Formula  Space group  Case  Theory  Remark  Result
CaAs2P  P-1  temperature: 300  HSE  -  maximum directional lattice thermal conductivity κ_lat at room temperature (BTE with HSE06 force constants) 4.42 W m-1 K-1; average lattice thermal conductivity without isotope scattering at room temperature from the Boltzmann transport equation using HSE06 3.26 W m-1 K-1; four-phonon scattering fraction for heat-carrying phonons at room temperature (BTE, HSE06) 7.6 %; phonon mean free path at 50% cumulative lattice thermal conductivity at room temperature (BTE, HSE06) 17.5 nm; κph(300 K) along a from HSE06 Boltzmann transport calculations 2.51 W m-1 K-1; lattice contribution to the thermal conductivity along b at room temperature (Boltzmann transport, HSE06 hybrid functional) 3.16 W m-1 K-1
Sr3Ni2O5  Immm  -  HSE  -  maximum directional lattice thermal conductivity κ_lat at room temperature (BTE with HSE06 force constants) 9.89 W m-1 K-1
NiSc7Br12  R-3  temperature: 300  HSE  without scattering by spins, k-mesh untested  maximum directional lattice thermal conductivity κ_lat at room temperature (BTE with HSE06 force constants) 1.00 W m-1 K-1; average lattice thermal conductivity without isotope scattering at room temperature from the Boltzmann transport equation using HSE06 0.86 W m-1 K-1; κph(300 K) along a from HSE06 Boltzmann transport calculations 0.78 W m-1 K-1; lattice contribution to the thermal conductivity along b at room temperature (Boltzmann transport, HSE06 hybrid functional) 0.78 W m-1 K-1; lattice thermal conductivity along the c axis at room temperature (BTE, HSE06) 1.00 W m-1 K-1
ZnCoFe4O8  R3m  temperature: 300  HSE  without scattering by spins  maximum directional lattice thermal conductivity κ_lat at room temperature (BTE with HSE06 force constants) 14.50 W m-1 K-1; average lattice thermal conductivity without isotope scattering at room temperature from the Boltzmann transport equation using HSE06 13.98 W m-1 K-1; κph(300 K) along a from HSE06 Boltzmann transport calculations 13.60 W m-1 K-1; lattice contribution to the thermal conductivity along b at room temperature (Boltzmann transport, HSE06 hybrid functional) 13.60 W m-1 K-1; lattice thermal conductivity along the c axis at room temperature (BTE, HSE06) 14.50 W m-1 K-1